{"formula": "IrSbTe", "sg": "Pca21", "case": "(100) surface, 12.8 Å film", "xc": "HSE06@PBE", "electron affinity χ [eV]": 4.50}
{"formula": "MnSnCl6", "sg": "R3", "xc": "DFT (PBE)", "remark": "doubtful", "harmonic average of the effective mass of holes over crystal directions [m0]": 6.723}
{"formula": "rhombohedral VGe2As", "sg": "R3m, No. 160", "case": "2D sheet, 1 layer", "xc": "PET-OMAD-S (machine-learned potential)", "remark": "doubtful: it includes the strain energy of another functional's geometry", "formation energy [eV atom⁻¹]": 0.20}
{"formula": "LiRuN", "sg": "P63mc", "case": "Mn substituting for Ru, under +1.6% of biaxial strain in the (0001) plane (on the ordered crystal's own axes), 1 in 8", "xc": "r2SCAN meta-GGA", "remark": "doubtful: it includes the strain energy of another functional's geometry", "substitutional energy [eV]": -0.07}
{"formula": "trigonal CaBe2CS(11-20) slab", "sg": "P3m1, No. 156", "case": "3.4 Å film", "xc": "DFT (PBE)", "electron affinity χ [eV]": 1.74}
{"formula": "ε-FeSi-type nickel monosilicide(001) slab", "case": "9.0 Å film", "xc": "DFT-LDA", "vacuum work function [eV]": 4.85, "expt.": "NiSi (Pnma): work function 4.82 eV"}
{"formula": "hexagonal WSeTe", "sg": "P6_3mc, No. 186", "case": "2D sheet, 3 layers", "xc": "r2SCAN meta-GGA", "remark": "doubtful", "IP [eV]": 5.49}
{"formula": "hexagonal close-packed iridium", "case": "neutral monovacancy, 36-atom cell, from the pure elements", "xc": "DFT (PBEsol)", "defect formation energy [eV]": 1.43, "expt.": "Ir (Fm-3m): vacancy formation energy 1.97 eV"}